(100) Au2 Ca2 Pb1 surface (space group No. 127), 7.9 Å thick film
functional: PBEsol
remark: doubtful
density of states within about 0.2 eV of the Fermi level: 0.591 states/eV per atom

Ni (space group Fm-3m), (111) surface, 10.0 Å film
functional: LDA
density of states within about 0.2 eV of the Fermi level: 1.738 states/eV per atom
spin polarisation near the Fermi level: -81.10 %
largest spin moment on one atom: 0.693 μB

MnFeSSe (space group Pmm2), sheet, 1 layer
functional: LDA
remark: doubtful
density of states within about 0.2 eV of the Fermi level: 0.856 states/eV per atom
spin polarisation near the Fermi level: -38.72 %
largest spin moment on one atom: 2.147 μB

(100) ordered PtGe0.5Si0.5 surface (space group No. 51), 5.0 Å thick film
functional: WC
density of states within about 0.2 eV of the Fermi level: 0.166 states/eV per atom

Mn1 Sb2 Si1 (space group No. 156)
functional: vdW-DF2
density of states within about 0.2 eV of the Fermi level: 0.480 states/eV per atom
mean Fermi velocity: 4.147 10⁵ m/s
spin polarisation near the Fermi level: -39.24 %
largest spin moment on one atom: 3.374 μB

CaCo2As2, (101) film, about 11 Å thick (on the ordered crystal's own axes)
functional: PBE
density of states within about 0.2 eV of the Fermi level: 0.758 states/eV per atom
spin polarisation near the Fermi level: 17.54 %
largest spin moment on one atom: 0.438 μB

(100) Ge2 Si2 Ti1 V1 surface (space group No. 5), 6.2 Å thick film
functional: LDA
density of states within about 0.2 eV of the Fermi level: 0.690 states/eV per atom

Ta1 W1 (space group No. 67)
functional: r2SCAN+rVV10
density of states within about 0.2 eV of the Fermi level: 0.685 states/eV per atom
mean Fermi velocity: 6.015 10⁵ m/s

O1 Zn1, slab cut parallel to the (10-10) plane, around 8 angstroms thick, outermost oxygen swapped out for selenium
functional: AM05
density of states within about 0.2 eV of the Fermi level: 0.139 states/eV per atom

marcasite-type NiSb2
functional: r2SCAN+rVV10
density of states within about 0.2 eV of the Fermi level: 0.400 states/eV per atom

Zr3Ga2 (space group P4/mbm), (100) surface, 7.3 Å film
functional: PBE
density of states within about 0.2 eV of the Fermi level: 1.371 states/eV per atom

Mg3Tm (space group Pm-3m), (111) surface, 5.4 Å film
functional: PBEsol
density of states within about 0.2 eV of the Fermi level: 3.115 states/eV per atom
spin polarisation near the Fermi level: -70.02 %
largest spin moment on one atom: 1.214 μB

Ti2SnN3Br (space group P4/mmm)
functional: PBEsol
density of states within about 0.2 eV of the Fermi level: 0.453 states/eV per atom
shear modulus (Hill average): 91.07 GPa
Young's modulus (Hill average): 231.4 GPa
elastic constant C11: 396.9 GPa
elastic constant C12: 71.15 GPa
elastic constant C13: 70.44 GPa

(010) As1 Nb6 P5 surface (space group No. 44), 5.0 Å thick film
functional: PBEsol
density of states within about 0.2 eV of the Fermi level: 0.838 states/eV per atom

CuAuSn, (001) film, about 13 Å thick, with Pb for the outermost Sn
functional: PW91
density of states within about 0.2 eV of the Fermi level: 0.402 states/eV per atom

Al4 Ni3 (space group No. 12)
functional: RPBE
density of states within about 0.2 eV of the Fermi level: 0.498 states/eV per atom